According to PBEsol+D3(BJ), a neutral Te vacancy defect (site 2 of 2) in ordered ZnSe0.25Te0.75 (space group Amm2) (relative to the pure elements, supercell of 32 atoms) (remark: doubtful: it includes the strain energy of another functional's geometry) has a ΔE_f of 3.5 eV. At the PBEsol level, a neutral Mg vacancy defect in MgGa2GeN4 (space group I-4) (relative to the pure elements, supercell of 40 atoms) shows a ΔE_f of 6.5 eV. At the PBE level, neutral antisite In on the Al sublattice (site 2 of 3) in In2GaAl3N6 (space group P3m1) (relative to the pure elements, supercell of 36 atoms) shows a ΔE_f of 2.8 eV. At the PBEsol level, a neutral Ti vacancy defect in Ti3Co3Ge2Si (space group P3) (relative to the pure elements, supercell of 27 atoms) shows a ΔE_f of 2.9 eV. At the MACE-MPA-0 (machine-learned potential) level, a neutral O vacancy defect (site 2 of 2) in KIr4O8 (space group I4/m) (relative to the pure elements, supercell of 26 atoms) shows a ΔE_f of 3.2 eV. At the PET-OMat-S (machine-learned potential) level, a neutral Si vacancy defect (next to 1 Si and 3 Sn) in ordered Si0.5Ge0.375Sn0.125 (space group P3m1) (relative to the pure elements, supercell of 32 atoms) shows a ΔE_f of 1.3 eV. According to PBE, a neutral Si vacancy defect (next to 2 Co, 2 Ni and 6 Si) in CoNi3Si8 (space group Cmmm) (relative to the pure elements, supercell of 24 atoms) has a ΔE_f of 1.5 eV. At the optB86b-vdW level, a neutral Ge vacancy defect (site 1 of 2) in ordered Si0.5Ge2.5N4 (space group I-4) (relative to the pure elements, supercell of 28 atoms) (remark: doubtful: it includes the strain energy of another functional's geometry) shows a ΔE_f of 8.0 eV. At the PBEsol level, neutral antisite In on the Ag sublattice in chalcopyrite AgInSe2 (space group I-42d) (relative to the pure elements, supercell of 32 atoms) shows a ΔE_f of 0.7 eV. According to PET-OMAD-S+D3(BJ) (machine-learned potential), a neutral S vacancy defect (site 1 of 3) in W2Mo2S3Se5 (space group Pm) (relative to the pure elements, supercell of 24 atoms) has a ΔE_f of 3.9 eV. According to PBEsol, a neutral Ru vacancy defect (site 1 of 4) in Ru4PdNi3Si4 (space group Pm) (relative to the pure elements, supercell of 24 atoms) has a ΔE_f of 1.2 eV. According to PBE, a neutral In self-interstitial in NaSrIn3P4 (space group P-43m) (relative to the pure elements, supercell of 36 atoms) has a ΔE_f of 0.9 eV. According to SevenNet-l3i5+D3(BJ) (machine-learned potential), a neutral Nb vacancy in Ta3NbN4 (space group Cmm2) (32-atom cell, from the pure elements) has a ΔE_f of 3.6 eV. According to PET-OMat-S+D3(BJ) (machine-learned potential), a neutral Br vacancy in Cs3RbBr2I2 (space group R-3m) (32-atom cell, from the pure elements) has a ΔE_f of 4.1 eV. At the MACE-MPA-0 (machine-learned potential) level, a neutral lattice vacancy in Ge (relative to the pure elements, supercell of 32 atoms) shows a ΔE_f of 1.8 eV. Measurements on Ge (Fd-3m) find a vacancy formation energy of 192.9 kJ/mol. At the SevenNet-l3i5 (machine-learned potential) level, a neutral S vacancy (site 3 of 5) in ZnS (space group Cm) (30-atom cell, S-rich) shows a ΔE_f of 3.9 eV.